Calculated properties

compound & symmetry & system & theory & total energy per atom referenced to zero strain [meV per atom] & shear stress [GPa] \\
\hline
NbAs & I41md & +1.5% [100]/[001] shear strain & r²SCAN+D3(BJ)-ATM+SOC & 0.969 & 1.206 \\